When La on Hf's site next to Mg on Hf's site in HfO2 (Pca21) (charge 0, spin 1/2, about C1 symmetry, nucleus: O with 2 Hf at 2.11 to 2.17 Å and 1 Mg at 2.46 Å, with the most spin) is calculated with HSE06 (remark: the electron may be partly the host's own), the p-orbital spin population in the atom's PAW sphere is 0.647 electrons. When O-site S in monoclinic Ga2O3 (charge +1, spin 1/2, on the O site with 3 Ga at a mean 1.91 Å, about C1 symmetry, nucleus: O with 4 Ga at 1.89 to 2.12 Å, 2.92 Å from the atom with the most spin) is calculated with HSE06 (remark: this charge is never the stable one), the p-orbital spin population in the atom's PAW sphere is 0.022 electrons. We ran HSE06 on Mg on Al's site next to N on O's site in alpha-Al2O3 (R-3c) (charge +1, spin 1/2, about C1 symmetry, nucleus: O with 1 N at 1.42 Å, 1 Mg at 1.95 Å and 2 Al at 1.97 to 2.15 Å, 1.42 Å from the atom with the most spin) and found that its p-orbital spin population in the atom's PAW sphere is 0.067 electrons. When Al-site Mg paired with Al-site Ga in Al1 N1 (charge 0, spin 1/2, about Cs symmetry, nucleus: N with 2 Al at 1.90 Å, 1 Ga at 1.96 Å and 1 Mg at 2.24 Å, with the most spin) is calculated with HSE06, the p-orbital spin population in the atom's PAW sphere is 0.437 electrons. We ran HSE06 on Ti on Zr's site next to interstitial F in monoclinic ZrO2 (P21/c) (charge -2, spin 1/2, about C1 symmetry, nucleus: O with 1 Ti at 2.00 Å and 2 Zr at 2.03 to 2.04 Å, 2.0 Å from the atom with the most spin) and found that its p-orbital spin population in the atom's PAW sphere is -0.001 electrons. When interstitial H paired with Ga-site Li in Ga1 N1 (charge +1, spin 1, about Cs symmetry, nucleus: N with 3 Ga at 1.95 to 1.99 Å and 1 Li at 2.05 Å, with the most spin, mean of 2 alike) is calculated with HSE06, the p-orbital spin population in the atom's PAW sphere is 0.495 electrons.